- ordered Sn0.5Si0.5O2 [C222_1], (110) surface, 10.2 Å film: HSE06@PBE VBM depth below vacuum 9.70 eV
- ordered InAs0.75P0.25 [P-43m], neutral vacancy on the P sublattice, 32-atom cell: WC (remark: doubtful) total spin magnetic moment of the cell 0.000 μ_B, max. atomic spin moment ms 0.000 μ_B
- niobium arsenide [I4_1md], (110) surface, 4.9 Å film: DFT-PBE work function 4.62 eV
- CuOsZr2 [P4/mmm], neutral Zr antisite on the Cu site, 32-atom cell, from the pure elements: PET-MAD-S 1.6 (machine-learned potential) formation enthalpy 1.22 eV
- GaAuTe2 [P3m1]: PBE+D3(BJ) (remark: doubtful) average vF 3.607 10⁵ m/s
- Pb2SnCGe2 [I-4m2], (100) surface, 8.3 Å film: DFT-PBEsol surface energy per unit area 0.62 J/m^2
- In3Se2S [Cm], sheet, 1 layer: rev-vdW-DF2 (remark: doubtful) VBM depth below vacuum 6.34 eV
- CsCl-type FeCo, (110) surface, 9.9 Å film: DFT-PBEsol total magnetic moment per atom 2.24 μB per atom
- ordered Cd0.2Zn0.8Se [I-4m2], (100) surface, 4.0 Å film: DFT-PBE E_vac − E_CBM 3.17 eV
- KI [Fm-3m]: DFT-PBEsol length of lattice vector a 6.992 Å, density 3.226 g/cm³, mean nearest-neighbour distance 3.496 Å, shortest interatomic contact 3.496 Å [observed: a = 7.05 Å (298 K), density = 3.13 g/cm³ (B1)]
- cadmium chloride [P-4m2], isolated sheet, 1 layer: PBE+D3 E_vac − E_CBM 4.20 eV
- WMoS2Te2 [P3m1], Ta substituting for W, 1 in 4: DFT (LDA) (remark: doubtful: it includes the strain energy of another functional's geometry) energy of substitution -1.08 eV
- Al4Ti, (001) surface slab, about 10 Å thick ({310} on the underlying cubic axes), with Pt for the outermost Al: PBE+rVV10L calculated band gap 0.00 eV
- AlTaO4 [C2/m], (100) surface, 11.6 Å film: DFT-PBEsol surface energy per unit area 1.54 J/m^2
- AlGa5N6 [P31m], (10-10) surface, 14.3 Å film: HSE06@PBE VBM depth below vacuum 6.75 eV
- ordered Cd0.2Zn0.8O [Cm], neutral vacancy on the Zn sublattice (site 3 of 4), 30-atom cell, from the pure elements: DFT-r2SCAN (remark: doubtful: it includes the strain energy of another functional's geometry) formation enthalpy 6.15 eV